DFT results

Crystal & Symmetry & Case & Functional & Lattice strain Δd/d$_0$ of the (0001) planes [%] \\
\hline
K3TeO3F3 & R3 & -3% biaxial strain in the (0001) plane & hybrid DFT (HSE06) & 3.785 \\
Sr$_6$Ca$_6$SnSi$_5$ & P$\bar{6}$, hexagonal & biaxially strained by -1.5% in the (0001) plane & DFT (r2SCAN) & 0.824 \\
Fe$_2$Mn$_3$Pt & P$\bar{3}$m1, trigonal & biaxially strained by -1.2% in the (0001) plane & DFT-PBEsol & 0.774 \\